[rev-vdW-DF2//r²SCAN+rVV10] Ge(111) terminated with one H per outermost Ge atom, etch step (*Ge)SiCl3 + H(g) → *Ge• + SiHCl3(g) (H• breaking the last Si-Ge back bond, from the Si side), 1.25 nm^2 surface supercell (remark: r2SCAN+rVV10 missed its lab check on barriers; no saddle was found; semilocal DFT tends to lower or remove radicals' barriers): overall barrier (largest rise from any state to a later one, desorption included) = 0.28 eV
[RPBE//r²SCAN+rVV10] (111)-oriented β-PbF2 surface, ligand transfer F* + SiCl2(CH3)2 → Cl* + SiFCl(CH3)2, which hands Cl to a top Pb atom (originally bonded to 7 F), 1.35 nm^2 surface supercell (remark: r2SCAN+rVV10 missed its lab check on barriers; a barrierless path may exist; a lower path may exist; a more strongly bound state lies off this path): overall barrier (largest rise from any state to a later one, desorption included) = 1.00 eV